ZrSiC2 in #186 (+3% biaxial strain in the (0001) plane) was studied in PBEsol (remark: without LO-TO splitting), where its highest zone-center phonon frequency equals 786 cm-1. Within PBE, B2 AlCo in Pm-3m is found to have a density of states within about 0.2 eV of the Fermi level of 0.448 states/eV per atom. TiWAl6 in #12 (-1.5% uniaxial strain along [010]) was studied in PBEsol, where its volume equals 15.0 Å³/atom. ordered Ge0.25Si0.75 in #10 was studied in SevenNet-0 (machine-learned potential), where its lowest optical phonon at the zone centre (negative if imaginary) equals 100.2 cm⁻¹. LiFeMnO4 in #74 was studied in PET-OMat-S (machine-learned potential), where its volume equals 9.9 Å³/atom. AlB2 in #191 was studied in r²SCAN, where its density of states within about 0.2 eV of the Fermi level equals 0.116 states/eV per atom. Within PBE, MgCdGe2O6 in R3 is found to have a volume of 10.9 Å³/atom. TaWCo3Cu in #160 (+1% biaxial strain in the (0001) plane, other dimensions held) was studied in LDA, where its density of states within about 0.2 eV of the Fermi level equals 1.326 states/eV per atom, its energy relative to the unstrained cell equals 4.819 meV/atom and its mean in-plane stress, positive in tension equals 6.429 GPa.